First-principles data

Crystal; Symmetry; expt.; Functional; Remark; Result
SrGa4As4; P-3m1; -; DFT-PBE; -; "density 4.99 g/cm^3; ΔE vs. competing phases 30 meV/atom; cohesion energy 3.15 eV/atom; electronic DOS g(EF) 0.003 per eV per atom"
sodium manganese dioxide; I41/amd; -; r2SCAN+U; -; energy of the lowest non-ferromagnetic order relative to the ferromagnetic state -45 meV per magnetic atom
ScPtBe; P63/mmc; -; DFT-r2SCAN; -; magnetization M 0.0 μB/atom
ilmenite-type calcium stannate; -; -; DFT-HSE06; -; calculated minimum direct band gap 5.07 eV
KCr3O2N2; R-3m; -; DFT-r2SCAN; the magnetic order is undecided; magnetization M 0.4 μB/atom
LuWN3; P212121; -; r2SCAN+rVV10; -; volume 12 Å³ per atom
MgAl2O4 spinel; Fd-3m; -; DD-r2SCANH; -; offset of the lowest direct gap above the band gap computed with DD-r²SCANH 0.01 eV
hexagonal lithium phosphide; P63/mmc; density = 1.43 g/cm³ (hexagonal); DFT-r2SCAN; -; "density 1.47 g/cm^3; ΔE vs. competing phases -126 meV/atom; cohesion energy 2.83 eV/atom"
YCuMgTe3; R3m; -; DFT-r2SCAN; -; "density 5.15 g/cm^3; ΔE vs. competing phases 38 meV/atom; cohesion energy 3.79 eV/atom"
Mn3Cl5; P-3m1; -; r2SCAN+U+rVV10; -; magnetization M 0.0 μB/atom
TaN2H; Pnma; -; r2SCAN+D4; -; "density 10.23 g/cm^3; ΔE vs. competing phases 91 meV/atom"
Cu3MnO5; C2221; -; DFT-r2SCAN; -; magnetization M 0.0 μB/atom